DFT results

Formula & Symmetry & System & observed & Functional & Remark & Result \\
\hline
BiNiO3 & P4mm & at 6 GPa & - & PBEsol & - & a 3.694 Å; c-axis lattice parameter 3.946 Å; volumetric mass density 9.732 g/cm³; mean nearest-neighbour (NN) spacing 1.970 Å; average of the 5 shortest interatomic distances from the Ni site 1.872 Å \\
Na2Ag3Cl5 & C2/m & -3% biaxial strain in the (100) plane, other dimensions held & - & PBEsol & - & strain-induced change in total energy 11.41 meV atom⁻¹; ⟨σ∥⟩ (tension positive) -3.163 GPa \\
Ni₃Pd₃Rb₄S₈ & C2 & -1% biaxial strain in the (001) plane & - & r²SCAN & - & a 5.819 Å; length of lattice vector b 26.99 Å; c-axis lattice parameter 6.060 Å; volumetric mass density 4.304 g/cm³; mean nearest-neighbour (NN) spacing 2.510 Å; shortest Pd–neighbor distance in the first coordination shell 2.340 Å \\
MoSTe & - & sheet, -1.5% biaxial strain in its plane & - & LDA & - & lowest optical-branch frequency at the BZ center (negative for an imaginary mode) 163.4 cm-1 \\
NbP & I41md & +2.25% biaxial strain in the (001) plane & - & PBEsol & - & strain perpendicular to the (001) plane -1.955 % \\
Ni₇FeMn₆ & P4/mmm & -4.5% biaxial strain in the (001) plane & - & PBE & doubtful & strain-induced change in total energy -1.463 meV atom⁻¹ \\
Nb₃Na₂S₆Te & P6̄2m & - & - & PET-OMAD-S (machine-learned potential) & - & bulk modulus 68 GPa \\
fcc elemental ruthenium & - & - & Ru (A3, P63/mmc): Debye temperature = 580 K; Ru (P63/mmc): longitudinal speed of sound = 6530 m/s; Ru (hcp, P63/mmc): Poisson's ratio = 0.25 (298 K, annealed), transverse speed of sound = 3740 m/s & RPBE & - & C44 238.3 GPa; ν_VRH 0.243; longitudinal wave velocity of the polycrystalline aggregate 6.672 km/s; polycrystalline shear wave velocity 3.888 km/s; θD from the mean sound velocity 532.4 K \\
Sn₃Zr₃N₈ & R3 & - & - & PBE & doubtful & harmonic average of the effective mass of holes over crystal directions 2.706 mₑ \\
Na₂GeO₂ & P2₁2₁2₁ & on the lattice of Na2SnO2 & - & PBEsol & - & mean nearest-neighbour (NN) spacing 2.060 Å; average of the 3 shortest interatomic distances from the Ge site 1.885 Å \\
tin(II) selenide & P6₃/mmc & - & - & SCAN & - & mean density of states in a window of roughly ±0.2 eV centred on EF 0.155 states/eV per atom; mean carrier speed at the Fermi energy 5.892 10⁵ m/s \\
In₅Cu₂ & I4/mmm & at 6 GPa & - & PBE+D3(BJ) & - & mean density of states in a window of roughly ±0.2 eV centred on EF 0.417 states/eV per atom \\
hexagonal trirubidium antimonide & - & +1.2% biaxial strain in the (0001) plane & - & CHGNet 0.3.0 (machine-learned potential) & - & volume per atom 50.8 Å³ per atom \\
Pt2Zn3 & P63/mmc & - & - & SevenNet-0 (machine-learned potential) & - & enthalpy of formation -0.33 eV per atom \\
InB₃N₂P₂ & P3m1 & - & - & rev-vdW-DF2 & - & mean density of states in a window of roughly ±0.2 eV centred on EF 0.199 states/eV per atom \\
Zn2SSe & P3m1 & -4.5% biaxial strain in the (0001) plane, other dimensions held & - & Stillinger-Weber (force field) & - & strain-induced change in total energy 67.26 meV atom⁻¹; ⟨σ∥⟩ (tension positive) -14.31 GPa \\